Calculated properties

tetragonal MgIn$_2$Ga in I-4m2, #119
functional: optB88-vdW
remark: doubtful: it includes the strain energy of another functional's geometry
formation enthalpy: -0.02 eV atom⁻¹

Ti4NbCN4 in I4/mmm, neutral Ti vacancy (next to 6 N), 50-atom cell
functional: DFT-r2SCAN
D(E) averaged from about 0.4 eV below to about 0.4 eV above E$_F$: 0.363 states/eV per atom

hexagonal Ni$_6$In$_2$SnSb in P-6m2, #187
functional: DFT-r2SCAN
D(E) averaged from about 0.4 eV below to about 0.4 eV above E$_F$: 0.577 states/eV per atom

TiCrC in R3m
functional: DFT-HSE06
theoretical bandgap: 0.00 eV

triclinic ordered Ba$_{1.75}$Sr$_{0.25}$GeAs$_2$ in P1, #1
functional: PET-OMAD-S (machine-learned potential)
shear sound speed (polycrystalline): 1.955 km s⁻¹
Debye temperature from elastic constants: 207.9 K

trigonal La$_2$LuScO$_6$(11-20) in P3m1, #156, 3.7 Å thick
functional: DFT-r2SCAN
ionisation energy: 4.06 eV

HfZr5In4 in P4/mmm
functional: PET-OMat-S (machine-learned potential)
formation enthalpy: -0.26 eV atom⁻¹

FeBi2O6 in P42/mnm
functional: DFT-r2SCAN
D(E) averaged from about 0.4 eV below to about 0.4 eV above E$_F$: 0.339 states/eV per atom
spin polarization near E$_F$: 10.24 %
maximum site-projected spin moment: 2.438 μB